Computed values

* V5Ge in Cmmm, (0 1 0) surface, 18.4 Å slab: r2SCAN-L WF 4.86 eV
* LaAg3Zn2 in P63/mmc, (10-10) surface, 11.8 Å slab: vdW-DF-C09 WF 3.51 eV
* TiCoSi4 in R-3m, (11-20) surface, 9.0 Å slab: HSEsol WF 4.57 eV
* ZrGaSe in P4/nmm, (1 0 0) surface, 3.7 Å slab: DFT-r2SCAN WF 4.56 eV
* BaZn2AsSb in P4/nmm, (1 0 0) surface, 4.8 Å slab: mBEEF WF 4.00 eV
* Sc3Ru2Ir, (10-10) film, roughly 8 Å in thickness, a {211} face of the cubic parent, outermost iridium substituted with cobalt: DFT-PBEsol WF 3.62 eV
* Fe6Ga2Al in C2/m, (1 0 0) surface, 3.9 Å slab: DFT-HSE06 (remark: doubtful: the cells may differ in a second way, such as a distortion that only some of them made, so their differences needn't come from the stated change) WF 3.89 eV
* Mn2ZnC in R-3m, (11-20) surface, 5.6 Å slab: DFT-HSE06 (remark: doubtful) WF 3.99 eV
* InGa3, (100) film, about 8 Å thick ({110} on the underlying tetragonal axes): DFT-r2SCAN WF 4.26 eV
* MoCoGa in F-43m, (1 1 0) surface, 11.8 Å slab: DFT-PBEsol WF 4.54 eV
* BaRhCu2, (11-20) film, ≈8-Å-thick layer with the outermost Cu substituted by Ag, indices in the ordered crystal's lattice basis: DFT (LDA) WF 3.49 eV
* HfZr2Cu in P4/mmm, (1 1 0) surface, 8.9 Å slab: HISS WF 3.91 eV